Simulation summary

Crystal  Symmetry  System  Theory  Result
Sn$_{2}$Se$_{3}$ (tin sesquiselenide)  R$\bar{3}$m  -  rVV10  wavenumber of the lowest-lying optical phonon at the Brillouin zone centre (negative if imaginary) 43.55 cm^-1
In$_{4}$GaN$_{2}$Sb$_{3}$  R3m  -  r²SCAN  wavenumber of the lowest-lying optical phonon at the Brillouin zone centre (negative if imaginary) 22.80 cm^-1
wurtzite indium arsenide  -  uniaxial strain ∥ [11$\bar{2}$0]: +1%  DFT-LDA  wavenumber of the lowest-lying optical phonon at the Brillouin zone centre (negative if imaginary) 38.78 cm^-1
Fr$_{6}$Te$_{2}$SeS  P3  -  HSE  wavenumber of the lowest-lying optical phonon at the Brillouin zone centre (negative if imaginary) 30.84 cm^-1
rutile tin dioxide  -  +0.75% isotropic strain within the (100) plane  r²SCAN  wavenumber of the lowest-lying optical phonon at the Brillouin zone centre (negative if imaginary) 124.0 cm^-1
ordered Mg$_{0.6}$Zn$_{0.4}$O  R$\bar{3}$m  -  rigid-ion Morse (force field)  wavenumber of the lowest-lying optical phonon at the Brillouin zone centre (negative if imaginary) 98.70 cm^-1
ZrAgCu$_{4}$  F$\bar{4}$3m  -  HSE  wavenumber of the lowest-lying optical phonon at the Brillouin zone centre (negative if imaginary) 106.8 cm^-1
SrGa$_{2}$Bi  P4/mmm  in the SrSn$_{2}$Bi lattice  r²SCAN  wavenumber of the lowest-lying optical phonon at the Brillouin zone centre (negative if imaginary) -77.73 cm^-1
ZnGe4O9  C2  -  r²SCAN  wavenumber of the lowest-lying optical phonon at the Brillouin zone centre (negative if imaginary) -80.71 cm^-1; average ε$_{∞}$ 3.579; polarization-averaged long-wavelength refractive index 1.892
Nb1 Re2 Zr1  P4/mmm, No. 123  +3.38% shear strain between [100] and [001]  DFT-LDA  wavenumber of the lowest-lying optical phonon at the Brillouin zone centre (negative if imaginary) 128.2 cm^-1
Cd$_{3}$S$_{2}$Se  Imm2  -  PET-MAD-S 1.6 (machine-learned potential)  wavenumber of the lowest-lying optical phonon at the Brillouin zone centre (negative if imaginary) 43.03 cm^-1; directionally averaged lattice thermal conductivity κ$_{L}$ at 300 K 7.727 W/mK; average lattice thermal conductivity of the isotopically pure crystal at 300 K 7.969 W/mK
Nb5Cr  Cmmm  -  SevenNet-l3i5 (machine-learned potential)  wavenumber of the lowest-lying optical phonon at the Brillouin zone centre (negative if imaginary) 102.8 cm^-1
double perovskite strontium aluminum tantalate  -  -  SevenNet-0+D3(BJ) (machine-learned potential)  wavenumber of the lowest-lying optical phonon at the Brillouin zone centre (negative if imaginary) -33.99 cm^-1
stannite CuZn$_{2}$InS$_{4}$  -  uniaxial strain ∥ [110]: +1.6%  GGA-PBEsol  wavenumber of the lowest-lying optical phonon at the Brillouin zone centre (negative if imaginary) 81.48 cm^-1
CaLaZnNbO6  P1  -  SevenNet-0 (machine-learned potential)  wavenumber of the lowest-lying optical phonon at the Brillouin zone centre (negative if imaginary) 30.66 cm^-1
Ba$_{2}$Nb$_{2}$O$_{7}$  C2/m  pressure: 16 GPa  HSE  wavenumber of the lowest-lying optical phonon at the Brillouin zone centre (negative if imaginary) 39.87 cm^-1